At the hybrid DFT (HSE06) level, substitutional Co on the Se site in freestanding 2H-WSe2 monolayer (remark: such sites, shapes and spins missed their lab check) shows a distance from the Co atom to its nearest neighbour, W (charge -1) of 2.50 Å and a Bader charge of the Co atom (charge -1) of 0.17 e.